Computed values

formula; space group; method; result
CaMgGa4Te8; P-4; the study of doping limits (r²SCAN, against HSE06's band edges); p-type Fermi-level pinning energy above the valence-band maximum 1.84 eV
YIn₃₀MoSe₄₀S₈(010); P1; r²SCAN+rVV10; surface energy σ 0.51 J/m^2
NaHf₄N₅; R3̄m; r²SCAN+rVV10; formation energy from the elements -1.81 eV/atom
BaAuSi(520); P2₁3; r2SCAN meta-GGA; surface energy σ 0.72 J/m^2
MgAl₃SnN₅; P2₁; HSE06 hybrid DFT; calculated Eg^dir 3.81 eV
PrC16Br2; Pmma; r²SCAN+rVV10; formation energy from the elements -0.28 eV/atom
YMg₅Ge; I4/mmm; r2SCAN meta-GGA; cell volume per atom 22.3 Å^3/atom
Sc₄Sn₃O₁₂; P1̄; HSE06 hybrid DFT; cell volume per atom 11.6 Å^3/atom
Ti₄Au₂SiC₂(0001); R3m; RPBE; O adsorption energy (RPBE) 2.55 eV
NaSr₂YCu₂Zn₂; P6̄m2; r²SCAN+rVV10; net magnetic moment μ 0.00 μ_B/atom
HfTi5Cr6C9; Cm; r2SCAN meta-GGA; "largest local moment 1.36 μ_B; magnetization 0.00 T; magnitude of the spin polarisation of the Fermi-level density of states 5 %; energetic preference for ferromagnetism over the lowest-lying alternative ordering -47 meV per magnetic atom"
SrZr4C3N2; R-3m; r2SCAN meta-GGA; "calculated density 6.28 g/cc; E_hull (compound itself excluded from the hull) 47 meV per atom; cohesive energy 6.90 eV/atom; DOS(EF) 0.12 per eV per atom"